DFT results

Crystal, Symmetry, Case, Method, Remark, Result
gas-phase oxidative addition MoCp(CO)(NO) + CH4 → MoH(CH3)Cp(CO)(NO), -, -, transition-state theory with Eckart tunneling on r2SCAN-D4//ωB97X-D3(BJ) (ωB97X-V for some structures), the same calculation in ωB97M-V missed its lab check on rates; may be far slower at low pressure, common logarithm of the high-pressure limiting rate coefficient in cm³ molecule⁻¹ s⁻¹ at 100 °C -11.6; common logarithm of the high-pressure limiting rate coefficient in cm³ molecule⁻¹ s⁻¹ at 200 °C -11.9; common logarithm of the high-pressure limiting rate coefficient in cm³ molecule⁻¹ s⁻¹ at 300 °C -12.1; common logarithm of the high-pressure limiting rate coefficient in cm³ molecule⁻¹ s⁻¹ at 400 °C -12.2
β-gallia, -, "vacancy on the O sublattice, 1×10²⁰ cm⁻³ of +2 charged defects on 4-coordinated O sites, within the RTA at 300 K, excluding scattering by free electrons and holes", r2SCAN + T-matrix and Boltzmann transport, this method missed its lab check on dopants that give free carriers; the defect's scattering is probably a little low; a lower structure may have been missed; this charge state may not be the stable one, ν at 50% cumulative κL 2.0 THz; phonon mean free path (MFP) at which cumulative κ reaches 50% of the total 83 nm
the gas-phase abstraction SiH2Cl2 + SiCl3 → SiH2Cl + SiCl4, -, -, ωB97X-D3(BJ), -, "entropy of activation at 298 K with respect to the free reactants (doublet channel, 1 bar standard state) -134.3 J/(mol K); ZPE correction to the doublet barrier height measured from the isolated reactants -3.4 kJ mol⁻¹"
Ga, Cmcm, -, r²SCAN, not checked against measurements; the lattice has imaginary phonons at 295 K in one or more functionals, "product of bulk resistivity and electron mean free path for current along a, with constant mean free path 8.35 ×10⁻¹⁶ Ω m²; ρ₀λ product along b (constant mean free path approximation) 8.21 ×10⁻¹⁶ Ω m²; ρ₀λ product along c (constant mean free path approximation) 5.67 ×10⁻¹⁶ Ω m²; direction-averaged ρ₀λ product (constant mean free path approximation) 7.18 ×10⁻¹⁶ Ω m²"
clean Ta(110), -, "ordered monolayer of the phosphonic acid C12H27O3P (R-PO(OH)2 → RPO3* + H2, R = dodecyl)", rev-vdW-DF2, this kind of calculation missed its lab check, "most favourable monolayer density in terms of energy per molecule (of 3.72, 4.35 and 5.21) 3.72 molecules/nm²"
gas-phase dissociative electron attachment e⁻ + i-C3F7CN → i-C3F7 + CN⁻, -, parent molecule: heptafluoroisobutyronitrile, PBE0-D3(BJ)//ωB97X-D3(BJ), not checked against measurements, thermochemical threshold at 0 K 0.79 eV
B substitution for Si at the (113) TB of C54 TiSi₂, -, "area per solute 0.72 nm², axis convention a < b < c", PBEsol, not checked against measurements; the fracture surfaces are metastable, "Δ(2γ_int) per solute atom in the Rice-Wang model, solute at its most stable site on either fracture surface (negative = embrittling) -0.17 eV"
Ru₄₅Ta₃₀C₂₅ in amorphous form, -, prepared by the melt-quenching technique, r2SCAN on PBEsol geometries, a learned potential made the glass, total DOS per atom at the Fermi energy 0.54 states/(eV atom)
the aqueous equilibrium [BiCl(H2O)7]²⁺ ⇌ [BiCl(OH)(H2O)4]⁺ + 2 H2O + H⁺, -, -, r2SCAN-D4/SMD//B3LYP-D4 with 12 explicit outer waters, the same calculation in ωB97M-V/SMD missed its lab check; the method's mean absolute error on like measurements is 2.6 log units, ionisation constant pKa at 25 °C 0.3
initially clean W(110) surface with Cl at a coverage of 10.6 × 10¹⁴ cm⁻², -, "recoil ejection of Cl from the surface, PKA: outermost Cl with 1 Cl–W bond to the surface, direction: outward normal, cell: 0.85 nm², temperature: 0 K", r2SCAN molecular dynamics, not checked against measurements, estimated outward kinetic energy Ek retained by the chlorine atom after ejection by a recoil of 5.353 eV 1.71 eV
the aqueous cleavage of the Al-O bond of Al(OH)2(H2O)-OSi(OH)3 (a cluster model of a silicate of Al) by H2PO4⁻, -, "3 further explicit waters, etchant at 1 mol/L, a path on which the metal first binds the new group", LC-ωPBE-D3(BJ)/SMD//B3LYP-D4, "this method missed its lab check; includes the metal's uptake of water; the metal may hold too few waters; forms with a further bridge, which can be much lower, were left out", "Gibbs energy change ΔG for forming the prereaction complex from the separated reactants at 25 °C -27.8 kJ mol⁻¹; first transition-state free energy with respect to infinitely separated reactants (aluminum–oxygen bond formation and hydrogen transfer, 25 °C) -3.5 kJ mol⁻¹; Gibbs free energy at 25 °C of intermediate Int1 (after the metal binds a new ligand other than water, before bond cleavage) referenced to the infinitely separated reactants -58.6 kJ mol⁻¹; second-intermediate free energy referenced to the free reactants (bond not yet broken, entering group other than water bonded to the metal, 25 °C) -24.5 kJ mol⁻¹; free energy at 25 °C of the third activated complex (cleavage of the Al-O bond) with the separated reactants taken as zero -15.1 kJ mol⁻¹; Gibbs energy ΔG of the post-reactive complex relative to the reactants at infinite separation (25 °C) -40.4 kJ mol⁻¹"
amorphous La₂Si₂O₇ with one added Cu atom, -, "charge 0 e, most stable site in each amorphous cell, cell-averaged", r²SCAN, a learned potential made the glass; charge or spin leaves the guest in some cells, electrons lost by Cu according to Bader charge analysis 0.28 e; total magnetization 1 μB
elementary step SiH₂N(CH₃)₂* → N(CH₃)₂* + SiH₂* over the Si termination of hexagonal MoSi₂(101̄1), -, -, harmonic transition-state theory on RPBE//rev-vdW-DF2, further bonds break past the saddle, "log10 kb (s⁻¹ per site, unit coverages) at 300 °C 7.6"
indium gallium zinc oxide, #10, "gallium self-interstitial, no cation disorder, net spin moment 1 μB in charge state +2 and 0 μB in charge state +1, charge state +2 being a metastable configuration", DD-r2SCAN, one charge is never the lowest (negative U); the same atoms are lower as another defect, mass-weighted displacement ΔQ between charge states +2 and +1 1.67 amu^½ Å; maximum ionic displacement between the +2 and +1 charge states 0.11 Å
"cubic ZnO (100) slab model (rock salt, Fm-3m, 4 cation layers, no substrate)", -, pristine surface, r2SCAN+rVV10, not checked against measurements, E_surf (mean of both faces) 1.08 J/m²; relative energy (bulk P63mc wurtzite taken as zero) 453.7 meV per cation; energy of the crystal that it was cut from relative to the bulk wurtzite (P63mc) phase 148.0 meV per cation; unsigned vacuum potential jump ΔV_vac between opposite faces 0.00 eV
Cl diffusion into the Al-terminated RuAl(100) surface, -, "Cl areal density 1.4 nm⁻², from the energetically preferred site in the top 2.15 Å to that 2.15–4.3 Å below the surface", RPBE + harmonic transition-state theory on rescaled rev-vdW-DF2 geometries and vibrations, not checked against measurements; a host atom moved far off its site; the saddle leads to a state with a displaced host atom, decadic logarithm of the 200 °C rate coefficient in s⁻¹ -0.8; decadic logarithm of the 300 °C rate coefficient in s⁻¹ 1.5; decadic logarithm of the 400 °C rate coefficient in s⁻¹ 3.2
wurtzite Ga₀.₇₅Sc₀.₂₅N containing 8.33 at.% lanthanum relative to total cations, -, "zero stress, one Ga₃₂Sc₁₂La₄N₄₈ special quasirandom structure (SQS)", HSE06, the same calculation in r2SCAN+rVV10 missed its lab check, εxx^∞ (x ⊥ c) 5.61; ion-clamped dielectric constant parallel to c 5.70
gas-phase dissociative electron attachment e⁻ + InCl2(OSiMe3) → InCl2 + OSiMe3⁻, -, -, B2GP-PLYP-D3(BJ)//ωB97X-D3(BJ), not checked against measurements, thermochemical threshold at 0 K 0.83 eV
gaseous Sn(SH)3⁻, -, "singlet, anion of: tris(sulfanyl)tin", ωB97X-D3(BJ), -, tin–sulfur distance (centre to ligand) 2.517 Å; smallest angle subtended at tin by two bonded sulfur atoms 91 deg; widest S–Sn–S angle 100 deg
Rh(111) with adsorbed AlH₃, -, -, RPBE//rev-vdW-DF2, the same calculation in rev-vdW-DF2 missed its lab check on binding energies, "ΔG of adsorption at 200 °C and a pressure of 10 Pa, harmonic adsorbate model -1.92 eV; ΔG of adsorption at 300 °C and a pressure of 10 Pa, harmonic adsorbate model -1.68 eV; ΔG of adsorption at 400 °C and a pressure of 10 Pa, harmonic adsorbate model -1.46 eV"
a-HfO₂ with a surface OH coverage of 6.7 per nm², -, "reaction O-H* + Hf(NMe2)4 → O-Hf(NMe2)3* + HNMe2 (Hf(NMe2)4 = tetrakis(dimethylamido)hafnium) at a full inhibitor layer of bis(dimethylamino)dimethylsilane (bound by SiMe2(NMe2)2 + H* → SiC4H12N* + C2H7N; 1.7 per nm²), less one molecule per cell,, A = 1.19 nm² per cell", r2SCAN+rVV10, not checked against measurements; one patch of a glass that a learned potential made; other bonds change too, "energy of the transition state with respect to the separated reactants -1.64 eV; ΔETS = ETS(with inhibitor) − ETS(without inhibitor), best site on each surface 0.41 eV; ΔE, separated reactants → adsorbed products -2.06 eV; overall energy change of reaction from isolated reactants to isolated products -1.95 eV"
α-cristobalite SiO2(101) with 4.9 OCH3 per nm², -, "(dimethylamino)trimethylsilane adsorbed, 1.63 nm² cell", transition-state theory on optB88-vdW//r2SCAN+rVV10, "not checked against measurements; a lower, reacted state exists", log10 k_des (k_des in s⁻¹) for desorption of the intact molecule at 150 °C 11.3; log10 k_des (k_des in s⁻¹) for desorption of the intact molecule at 250 °C 12.5
amorphous In-Ga-Zn-O (In:Ga:Zn = 1:4:1), -, "O atom (bonded to 1 In and 2 Ga; 3.61 Å from the defect) at an O vacancy holding two H (charge +2; as one H on metal and a hydroxyl; the missing O was bonded to 3 Ga; nearest metals Ga at 1.8 Å, Ga at 2.4 Å, Ga at 2.8 Å, Ga at 2.9 Å and Ga at 3.1 Å)", HSE06 on r2SCAN geometries, such values missed their lab check; a learned potential made the glass, ¹⁷O quadrupole coupling constant (C_Q) 4.25 MHz
gaseous GaF3, -, name: gallium trifluoride, ωB97M-V without VV10//ωB97X-D3(BJ), -, μ 0.01 D
a-Si₃N₄ slab terminated by NH₂ (4.3 nm⁻²) and NH (4.3 nm⁻²), -, "reaction N-H* + SnCl4 → N-SnCl3* + HCl, 1.16 nm² supercell, gas pressure 10 Pa", transition-state theory on ωB97M-V//r2SCAN+rVV10, r2SCAN+rVV10 missed its lab check on sticking probabilities; its edge-sharing tetrahedra may be unusually reactive; one patch of a glass that a learned potential made; the saddle may be that of another motion; the slab has a lower form, "base-10 logarithm of the per-site net rate in s⁻¹ at 150 °C, assuming no competing reactions 3.8; base-10 logarithm of the per-site net rate in s⁻¹ at 250 °C, assuming no competing reactions 4.1; base-10 logarithm of the per-site net rate in s⁻¹ at 350 °C, assuming no competing reactions 4.1; base-10 logarithm of the per-site net rate in s⁻¹ at 450 °C, assuming no competing reactions 4.0"
Cu3Au-type TiPt₃, -, -, r2SCAN + Boltzmann transport with electron-phonon scattering, this method missed its lab check, "resistivity due to electron-phonon scattering at 295 K 13.9 uOhm cm; electron mean free path λ at 295 K, from the ρλ product and the phonon-limited resistivity 25.7 nm"
reaction Me-amd* → CH3CNCH3* + CH3N* on Ru/Si-terminated CsCl-type RuSi(110), -, "Me-amd: N,N'-dimethylacetamidinate", rev-vdW-DF2, -, C-N separation at the saddle point for the dissociating bond 2.16 Å; TS imaginary mode frequency with a frozen slab (absolute value) 237 cm^-1; transition-state net Bader charge of the adsorbate -1.65 e; ΔZPE‡ (forward) -0.10 eV
intergranular diffusion of Sb along the Σ5 (310)[001] symmetrical tilt boundary in fcc Cu, -, -, r²SCAN, this method missed its lab check; may depend on the cell's width, Em(Sb_Cu–V_Cu) along [13̄0] 1.25 eV
4H-carborundum, -, "defect pair of an interstitial hydrogen atom and a nitrogen substitutional on carbon, quasi-cubic C site, spin moment 0 μB in charge state +2 and 1 μB in charge state +1", r²SCAN, "a lower electronic state was found; it has rearranged away from the named sites; one charge is never the lowest (negative U); the pair isn't bound at some charges; one vibration describes it poorly; the carrier changes its orbital on the way; such barriers missed their lab check, and real ones can be far lower", "classical thermal barrier for hole capture from the 1D configuration-coordinate model, starting charge state +1 0.29 eV"
isolated neutral Ag–Ba diatomic system, -, "lowest electronic state found, classical scattering, repulsive part of the potential, vs. center-of-mass energy", scalar-relativistic PBE0, not checked against measurements, diffusion cross section at 100 eV 5.41 Å²; diffusion cross section at 300 eV 3.55 Å²; diffusion cross section at 1000 eV 2.05 Å²; diffusion cross section at 3000 eV 1.11 Å²
Hf(NMe2)4 adsorbed on bare MgO(100), -, molecularly adsorbed at 0.71 per nm², r2SCAN+rVV10, -, "Q_Bader(adsorbate), net -0.23 e; shift in the local vacuum level above the surface upon adsorption 0.00 eV"
the reaction Mo(NH2)(OH)* → MoO(NH2)* + H* on Mo/N-terminated β-Mo2N(001), -, -, harmonic transition-state theory on RPBE//rev-vdW-DF2, -, "log10 kb (s⁻¹ per site, unit coverages) at 300 °C -0.7"